Simulation summary

When the O atom (of those within 4 Å) whose 1s level changes most at an O vacancy (charge +2) in In-Ga-O in the amorphous phase (In:Ga at. ratio 3:1) is calculated with r²SCAN with half a core hole (remark: such values missed their lab check; a learned potential made the glass; some sites aren't minima in HSE06; some sites include a lasting rearrangement of the glass), the O K-edge NEXAFS centroid shift scatter (1σ, N = 35 sites) is 0.27 eV, the defect-induced shift of the O K-edge XANES centroid for the same atom (mean of the 7 sites with 2 In + 1 Ga coordination) is -0.02 eV, the defect-induced shift of the O K-edge XANES centroid for the same atom (mean of the 6 sites with 2 In + 2 Ga coordination) is -0.24 eV, the mean change in the first moment of the O K-edge absorption spectrum of each atom on introducing the defect, over the 6 O atoms bonded to 3 In is 0.00 eV, the defect-induced shift of the O K-edge XANES centroid for the same atom (mean of the 6 sites with 3 In + 1 Ga coordination) is -0.28 eV and the mean change in the first moment of the O K-edge absorption spectrum of each atom on introducing the defect, over the 8 O atoms bonded to 4 In is -0.27 eV.